First-principles data

1. clean (10-10) surface of GaN, surface N atom (bonded to 3 Ga, and to Si of the adsorbate; 0.1 Å above the adsorbate-free surface's top heavy atom) beside reacted SiH2I2 (split into H2ISi (on Ga and N) and I (on Ga)), adsorbed at an areal density of 1.01/nm²: r²SCAN+rVV10 (remark: other products may be lower) shortest N–Ga bond length 2.00 Å, largest bonded N–Ga distance 2.02 Å, bond length between surface N and adsorbate Si 1.74 Å